{"formula": "β-yttrium trialuminide", "sg": "R-3m", "xc": "r²SCAN", "nearest neighbours (Al–Al) [Å]": 2.69, "nearest neighbours (Y–Al) [Å]": 3.02}